Calculated properties

Q: What does r2SCAN+rVV10 give for C2/m β-Ga₂O₃ as a free-standing (100) film of 6 cation layers (indexed on a 12.2 × 3.0 × 5.8 Å cell, 2×1 cell, bare) (remark: not checked against measurements)?
A: The surface stress fxx (x along the 6.08 Å cell edge, tensile > 0) is 3.32 N/m, the surface stress in the in-plane direction orthogonal to the 6.08 Å edge of the surface cell (positive values tensile) is 1.53 N/m and the surface shear stress magnitude along the 6.08 Å cell vector is 0.00 N/m.